{"formula": "Ga₂LaO₆Y", "sg": "Pmc2₁", "xc": "DFT (r2SCAN)", "formation energy [eV/atom]": -2.97}
{"formula": "Li3Co2As2Cl", "sg": "I4/mmm", "case": "no spin", "xc": "DFT (r2SCAN)", "formation energy [eV/atom]": -0.84}
{"formula": "MgMn₂O₂P₂Sr₂", "sg": "I4/mmm", "xc": "DFT (r2SCAN)", "formation energy [eV/atom]": -1.89}
{"formula": "molybdenum trisulfide", "sg": "C2", "xc": "r2SCAN+rVV10", "formation energy [eV/atom]": -0.72, "measured": "MoS3 (phase not stated): formation enthalpy -61.2 kcal/mol (298 K)"}
{"formula": "Mn2IrPd2Be", "sg": "P4/mmm", "xc": "DFT (r2SCAN)", "formation energy [eV/atom]": -0.43}
{"formula": "SnTeO4", "sg": "P21/c", "xc": "r2SCAN+rVV10", "formation energy [eV/atom]": -1.48}
{"formula": "Gd₂O₅Sn", "sg": "P2₁/c", "xc": "r2SCAN+rVV10", "formation energy [eV/atom]": -3.11}
{"formula": "AlFMoO₄", "sg": "C2/c", "xc": "hybrid DFT (HSE06)", "formation energy [eV/atom]": -2.56}
{"formula": "CoIr₂Te₄", "sg": "Fd-3m", "xc": "DFT (r2SCAN)", "formation energy [eV/atom]": -0.23}
{"formula": "SrNiO2", "sg": "Cmcm", "xc": "r2SCAN+U", "formation energy [eV/atom]": -2.01}
{"formula": "AsSc₃Se₆", "sg": "F222", "xc": "r2SCAN+rVV10", "formation energy [eV/atom]": -1.50}
{"formula": "LaO₅W", "sg": "P1", "xc": "r2SCAN+rVV10", "formation energy [eV/atom]": -2.78}
{"formula": "Hf₃O₈Si", "sg": "I-42m", "xc": "DFT (r2SCAN)", "formation energy [eV/atom]": -3.57}
{"formula": "BiCu₅Y₂", "sg": "Pmm2", "xc": "DFT (r2SCAN)", "formation energy [eV/atom]": -0.39}
{"formula": "CaMnO₄Se", "sg": "P-1", "xc": "r2SCAN+U", "formation energy [eV/atom]": -2.01}
{"formula": "AsMnTl", "sg": "P4/nmm", "xc": "DFT (r2SCAN)", "formation energy [eV/atom]": -0.31}
{"formula": "BaCu₃NbO₅", "sg": "P-1", "xc": "DFT (r2SCAN)", "formation energy [eV/atom]": -1.85}
{"formula": "Al₂N₃Sc", "sg": "P6₃/mmc", "xc": "DFT (r2SCAN)", "formation energy [eV/atom]": -1.54}
{"formula": "Sn₃Sr₃Zn", "sg": "Imm2", "xc": "DFT (r2SCAN)", "formation energy [eV/atom]": -0.69}
{"formula": "As₂Cu₂MnO₈Zn", "sg": "P2₁/m", "xc": "r2SCAN+U", "formation energy [eV/atom]": -1.38}
{"formula": "Mo2O3", "sg": "Pbcn", "xc": "r2SCAN+U", "formation energy [eV/atom]": -1.91}
{"formula": "La₂Ni₂Te₅", "sg": "P6₃/mmc", "xc": "r2SCAN+rVV10", "formation energy [eV/atom]": -0.80}
{"formula": "Mn2MoIn", "sg": "Fm-3m", "xc": "DFT (PBEsol)", "formation energy [eV/atom]": 0.29}
{"formula": "Fe₆Ga₃Ir₂V", "sg": "Imm2", "xc": "r2SCAN+rVV10", "formation energy [eV/atom]": -0.22}
{"formula": "CdTi2Se4", "sg": "C2/m", "xc": "DFT (r2SCAN)", "formation energy [eV/atom]": -1.14}
{"formula": "O₆TiY₃", "sg": "P2₁/c", "xc": "r2SCAN+U", "formation energy [eV/atom]": -3.70}
{"formula": "Mg4Co6PdAs6", "sg": "Im-3m", "xc": "r2SCAN+rVV10", "formation energy [eV/atom]": -0.34}
{"formula": "AlS₃Sr₂", "sg": "P2", "xc": "DFT (r2SCAN)", "formation energy [eV/atom]": -1.92}
{"formula": "Ti2O3(SO4)", "sg": "C2", "xc": "r2SCAN+rVV10", "formation energy [eV/atom]": -2.58}
{"formula": "Li₂MoTe₃", "sg": "Pma2", "xc": "DFT (r2SCAN)", "formation energy [eV/atom]": -0.71}
{"formula": "Bi2NiSiS6", "sg": "Pnma", "xc": "r2SCAN+rVV10", "formation energy [eV/atom]": -0.47}
{"formula": "AgCaTe₂", "sg": "C2", "xc": "DFT (r2SCAN)", "formation energy [eV/atom]": -0.97}